DFT results

compound, space group, system, theory, remark, result
"Cu (111), bare", -, "tetrakis(dimethylamido)hafnium adsorbed on a full inhibitor layer of butylamine (bound by BuNH2 → C4H10N* + ½ H2; 6.1 per nm²), 1.48 nm² periodic slab, gas held at 10 Pa", transition-state theory on rev-vdW-DF2//r²SCAN+rVV10, not checked against measurements; with estimated vibrations, "log10 of the equilibrium fractional coverage by the intact molecule, ignoring reactions (250 °C) -12.2"
an adlayer of NH3 on Ru(0001), -, 1.02 nm² cell, optB88-vdW//rev-vdW-DF2, -, mean adsorption energy per adsorbate (negative if bound) (1.0 per nm²) -1.17 eV; mean adsorption energy per adsorbate (negative if bound) (2.0 per nm²) -1.09 eV; mean adsorption energy per adsorbate (negative if bound) (2.9 per nm²) -1.03 eV; mean adsorption energy per adsorbate (negative if bound) (3.9 per nm²) -0.97 eV; mean adsorption energy per adsorbate (negative if bound) (4.9 per nm²) -0.85 eV; mean adsorption energy per adsorbate (negative if bound) (5.9 per nm²) -0.78 eV
"silicon (001) (clean, 2x1 reconstruction)", -, "band of the rock of BH2 bonded to two Ge (one mode per cell) at the reacting site after the step BH3(g) → BH2* + H* (at the two atoms of one dimer (bare Ge and bare Ge)), cell area 2.4 nm²", PBEsol, "not checked against measurements; the product may have lower forms; rough, from few k-points", "infrared intensity (per cell, summed over both in-plane directions) 540 km/mol"
Ag, Fm-3m, "free-standing [110] nanowire (d = 0.55 nm), 4 atoms per unit cell, T = 300 K, transport along the wire axis", RPBE on rescaled r²SCAN geometries, not checked against measurements, ballistic conductance (Fermi level shifted by -0.2 eV) 3.00 G₀; ballistic conductance (Fermi level shifted by -0.1 eV) 3.00 G₀; ballistic conductance (Fermi level shifted by +0.1 eV) 3.00 G₀; ballistic conductance (Fermi level shifted by +0.2 eV) 3.04 G₀
Rh(CF₃C(O)CC(CF₃)O)(CO)₂* on Rh(211), -, -, rev-vdW-DF2, this method missed its lab check, "formation energy (against Rh(s), CH4(g), H2O(g), HF(g) and H2(g)) 10.60 eV"
YPt2Sn, P63/mmc, r2SCAN structure, HSE06, -, mean Fermi velocity 7.87 ×10⁵ m/s
monoclinic HfO2, P21/c, "interstitial Rh, net spin 1 μB at charge +4 and 0 μB at charge +3", r2SCAN, an unsure charge correction; one charge would lose its carrier to a band; such values missed their lab check, "effective phonon energy (charge +4, along the +4/+3 configuration coordinate) 33 meV; relaxation energy (charge +3, from the geometry of charge +4) 0.69 eV; Huang Rhys factor (charge +3, from the geometry of charge +4) 15; effective phonon energy (charge +3, along the +4/+3 configuration coordinate) 35 meV; emission width at 0 K (electron capture at charge +4) 0.47 eV"
gas-phase ion-pair formation e⁻ + Si(tBu)Cl3 → SiCl3⁻ + tBu⁺ + e⁻, -, -, ωB97M-V//ωB97X-D3(BJ), not checked against measurements, thermochemical threshold energy at 0 K 7.32 eV
"Al-substituted SiGe (F-43m, 3.7% Al occupancy on the Ge site, 8.7×10²⁰ cm⁻³)", -, "non-SOC calculation, ordered alloy host at its undoped r2SCAN lattice constants, periodic neutral impurity array", LAK on r²SCAN geometries, not checked against measurements, energy of the conduction valley at L relative to the band edge (undoped host) 0.451 eV; change on doping in the energy of the conduction valley at L relative to the band edge 0.012 eV
C-type Y₂O₃, -, "Au replacing Y, 24d site, 6-fold O coordination, mean distance 2.28 Å", G0W0 from r²SCAN + r²SCAN relaxation energies, "spin-orbit coupling matters here, and is left out; less sure for a partly filled d or f shell; may be too deep; the host's gap may be too narrow; not converged with the cell's size; not checked against measurements", transition level above valence band (0/-2) 2.85 eV
c-CCCCH(O)CHCH/Mo(321), -, -, optB88-vdW//rev-vdW-DF2, the same calculation in rev-vdW-DF2 missed its lab check, "formation energy (against H2O(g), CH4(g) and H2(g)) 5.17 eV"
Al_Si substitutional defect at the Σ11 (113) symmetric [1-10]-tilt grain boundary in fluorite CoSi₂, -, one solute per 0.94 nm² of boundary area, RPBE, not checked against measurements; the fracture surfaces are metastable, Rice-Wang change in the work of separation per solute atom (negative if embrittling) (solute at its most stable site on either fracture surface) 0.24 eV
amorphous Al₂O₃ surface with an OH density of 7.2 nm⁻², -, "reaction O-H* + MoF6 → O-MoF5* + HF at a full inhibitor layer of ethanol (bound by EtOH + OH* → C2H5O* + H2O; 5.4 per nm²), less one molecule per cell,, 1.11 nm² supercell", r²SCAN+rVV10, one patch of a glass that a learned potential made; the slab has a lower form, reacting H-F distance at the transition state 1.13 Å; reacting Mo-O distance at the transition state 2.05 Å; reacting O-H distance at the transition state 1.21 Å; reacting Mo-F distance at the transition state 2.30 Å
rutile SnO₂, -, "vacancy on the Sn sublattice, charge -3, spin 1/2, about C1 symmetry, nucleus: O with 3 Sn at 2.07 to 2.08 Å, 2.61 Å from the atom with the most spin", PBEsol on HSE06 geometries, -, isotropic ¹⁷O hyperfine coupling a -8.03 MHz; axial ¹⁷O hyperfine coupling b (A∥ = a + 2b) -16.3 MHz; quadrupole coupling eQVzz/h of ¹⁷O 5.04 MHz; net spin on the atom (in its Voronoi cell) 0.100 electrons
the product complex of the gas-phase ligand exchange SnCl2 + AlH3 → SnHCl + AlH2Cl, -, singlet, ωB97X-D3(BJ), -, entropy at 298 K and 1 bar relative to the separated reactants -141.7 J/(mol K); Sn-Al distance (additional bond between the two reactants) 3.05 Å; Sn-Al Mayer bond order (additional bond between the two reactants) 0.21; Sn-H distance (additional bond between the two reactants) 1.94 Å; Sn-H Mayer bond order (additional bond between the two reactants) 0.46; Cl-Al distance (additional bond between the two reactants) 2.23 Å
gaseous AlMe3(CO), -, name: carbonyltrimethylaluminium, binary-encounter-Bethe (BEB) theory on Hartree-Fock orbitals with an ωB97M-V threshold, not checked against measurements, peak total electron-impact ionization cross section 15.0 Å²; electron energy at the peak of the ionization cross section 72 eV
amorphous In-Ga oxide (In:Ga = 3:1), -, "In atom (bonded to 5 O; 3.61 Å from the defect) at interstitial H (charge -1; as a hydroxyl; nearest metals In at 2.6 Å, In at 2.7 Å, In at 2.8 Å, In at 2.9 Å and In at 3.1 Å)", LAK on r²SCAN geometries, "such values missed their lab check, which had only other elements; a learned potential made the glass; it may ionize in a larger cell; metals trap two of the electrons, and in HSE06 such forms are almost never as stable as charge +1; the sign means little, as η is near 1", quadrupole coupling C_Q of ¹¹⁵In 234 MHz
an isolated pair of neutral N and Ba atoms, -, "lowest electronic state found, relative to the separate atoms", scalar-relativistic CCSD(T), "not checked against measurements; less sure, as one determinant describes the pair poorly", interaction energy (0.3 Å apart) 2918.2 eV
neutral Mo atom interacting with a neutral Tl atom in vacuum, -, "lowest-energy electronic solution found, classical scattering integral over the repulsive part of the pair potential, Mo impact on Tl at rest, energy as E_lab", scalar-relativistic r²SCAN, not checked against measurements, nuclear stopping cross section (at 147 eV) 362 eV Å²; nuclear stopping cross section (at 441 eV) 690 eV Å²; nuclear stopping cross section (at 1469 eV) 1320 eV Å²; nuclear stopping cross section (at 4408 eV) 2220 eV Å²
"Pt (111), bare", -, "reaction HfCp2Cl2 → Hf(C5H5)2Cl* + Cl* (HfCp2Cl2 = dichlorobis(cyclopentadienyl)hafnium), 1.07 nm² periodic slab, gas held at 10 Pa", transition-state theory on optB88-vdW//r²SCAN+rVV10, "r2SCAN+rVV10 missed its lab check on sticking probabilities; a lower, reacted state exists; its electronic state is in doubt; the product can fall back, so it assumes a further step that takes 1 s; the saddle covers only part of the step; the saddle may be that of another motion", "log10 of the net rate per site in s⁻¹, ignoring competing reactions (150 °C) -2.4; log10 of the net rate per site in s⁻¹, ignoring competing reactions (250 °C) -3.9; log10 of the net rate per site in s⁻¹, ignoring competing reactions (350 °C) -5.4; log10 of the net rate per site in s⁻¹, ignoring competing reactions (450 °C) -6.6"
gas-phase reaction TaF3Cl2 → TaF2Cl2 + F, -, -, ωB97M-V//PBE0-D3(BJ), -, bond dissociation enthalpy at 298 K 544.2 kJ/mol; Gibbs energy of reaction at 298 K and 1 bar 501 kJ/mol; Gibbs energy of reaction at 500 K and 1 bar 471 kJ/mol; Gibbs energy of reaction at 700 K and 1 bar 441 kJ/mol
pristine bixbyite In₂O₃(111) surface, -, "reaction In* + Hdmae(g) → In(dmae)* + H* (on O) (dmae = 2-dimethylaminoethoxide) at a top In atom (originally bonded to 5 O), 1.78 nm² surface cell", ωB97M-V//r²SCAN+rVV10, not checked against measurements, reaction energy of the ligand's uptake -2.56 eV
C54 TiSi2(001) / 7.7 O atoms per nm² / bcc Mo(110) junction, -, "stack given bottom-up, 4 surface cells matched to 11, strains of up to 2%, close-packed rows twisted 13° from one crystal to the next, shortest axis a, longest axis c", r2SCAN, an idealized interface; a lower structure may exist, mean Bader charge of the interlayer's O atoms -1.47 e; shortest O-Si distance 1.67 Å; shortest O-Ti distance 1.91 Å; shortest O-Mo distance 3.21 Å
gaseous InBr3(OMe2), -, name: tribromo(dimethyl ether)indium, ωB97M-V without VV10//ωB97X-D3(BJ), -, dipole moment 5.14 D